Ge9Sn (space group R3m), neutral Ge vacancy (site 6 of 9), 30-atom cell by DFT (r2SCAN) -> near-Fermi-level density of states (DOS, window half-width ≈ 0.4 eV) 0.207 states/eV per atom